Simulation summary

We ran DFT-PBEsol on the (101) surface of Pt4Ag [I4/m] (9.9 Å film) and found that its surface formation energy is 2.22 J/m².
We ran DFT-PBEsol on the (010) facet of TlF (thallium(I) fluoride) [Pmmn] (17.8 Å thick layer) and found that its surface formation energy is 0.18 J/m².
When the (100) facet of YAgSnTe3 [P21/m] (8.5 Å thick layer) is calculated with DFT (LDA) (remark: doubtful: it includes the strain energy of another functional's geometry), the surface formation energy is 0.46 J/m².
We ran BLYP on the (100) facet of TaIr [Pmma] (6.9 Å thick layer) (remark: doubtful: it includes the strain energy of another functional's geometry) and found that its surface formation energy is 1.97 J/m².
We ran SevenNet-0 (machine-learned potential) on the (100) surface of V7Rh [I4/mmm] (6.3 Å film) and found that its surface formation energy is 2.64 J/m².
When the (110) facet of BaY4In5 [P4/mmm] (10.7 Å thick layer) is calculated with DFT-PBEsol, the surface formation energy is 0.86 J/m².
When the (010) surface of RbCdGeAs2 [P-1] (15.6 Å film) is calculated with DFT-PBEsol, the surface formation energy is 0.30 J/m².
When the (100) surface of Ag2ZnIn [I4/mmm] (4.1 Å film) is calculated with GAM (remark: doubtful: it includes the strain energy of another functional's geometry), the surface formation energy is 0.68 J/m².
We ran hybrid DFT (HSE06) on the (001) facet of YScIr [Pnma] (17.1 Å thick layer) (remark: doubtful: it includes the strain energy of another functional's geometry) and found that its surface formation energy is 1.19 J/m².
We ran DFT-PBEsol on the (110) facet of La2Se3 (lanthanum(III) selenide) [P21/m] (11.3 Å thick layer) and found that its surface formation energy is 0.63 J/m².
When the (110) surface of BaLa3 [P4/mmm] (10.5 Å film) is calculated with hybrid DFT (HSE06) (remark: doubtful: it includes the strain energy of another functional's geometry), the surface formation energy is 0.54 J/m².
When the (010) facet of BeCd2SeTe2 [Imm2] (8.5 Å thick layer) is calculated with hybrid DFT (HSE06), the surface formation energy is 0.27 J/m².